First-principles data

an isolated pair of neutral Fe and Co atoms, lowest electronic state found, relative to the separate atoms by scalar-relativistic LDA (remark: not checked against measurements) => pair interaction energy at an interatomic distance of 0.25 Å 7570.8 eV, pair interaction energy at an interatomic distance of 0.3 Å 4876.1 eV, pair interaction energy at an interatomic distance of 0.35 Å 3313.2 eV, pair interaction energy at an interatomic distance of 0.4 Å 2347.6 eV, pair interaction energy at an interatomic distance of 0.45 Å 1619.4 eV, pair interaction energy at an interatomic distance of 0.5 Å 1123.7 eV
isolated neutral Mo–Ag diatomic system, lowest electronic state found, relative to the separate atoms by scalar-relativistic MP2 (remark: not checked against measurements) => pair interaction energy at an interatomic distance of 1.6 Å 15.05 eV, pair interaction energy at an interatomic distance of 2 Å 1.747 eV, pair interaction energy at an interatomic distance of 2.2 Å -0.231 eV, pair interaction energy at an interatomic distance of 2.4 Å -1.041 eV